First-principles data

Q: What does revPBE give for the (001) CuAuSn surface (I4/mmm, tetragonal) (12.8 Å slab)?
A: The calculated VBM–CBM gap is 0.0 eV.

Task: estimate the GGA-PBE result for Nb₂WMo₂ (I4/mmm, tetragonal).
Answer: bulk modulus B 231 GPa